{"formula": "Al₂In₃P₅", "sg": "R3m", "xc": "r2SCAN meta-GGA", "electron effective mass m* [m0]": 0.37}
{"formula": "BaTeH₆", "sg": "C2", "xc": "AM05", "electron effective mass m* [m0]": 0.27}
{"formula": "YCl₃", "sg": "Pmmn", "xc": "DFT (PBEsol)", "electron effective mass m* [m0]": 0.96}
{"formula": "Cu₂MgSiSe₄", "sg": "I-42m", "xc": "rev-vdW-DF2", "electron effective mass m* [m0]": 0.11}